[PBE+D3(BJ)] NaAlSi (P4/nmm, tetragonal), (100) slab, 4.1 Å thick film (remark: doubtful: it includes the strain energy of another functional's geometry): surface energy γ = 0.88 J/m²
[DFT-PBEsol] Bi₃Sb (Cm, monoclinic), (010) slab, 4.5 Å thick film (remark: doubtful: it includes the strain energy of another functional's geometry): surface energy γ = 0.32 J/m²